Simulation summary

| compound | symmetry | system | theory | remark | defect formation energy [eV] |
|---|---|---|---|---|---|
| BiHgBaNa | F-43m | Na_Hg⁰, 32-atom cell, from the pure elements | AM05 | doubtful: it includes the strain energy of another functional's geometry | 0.6 |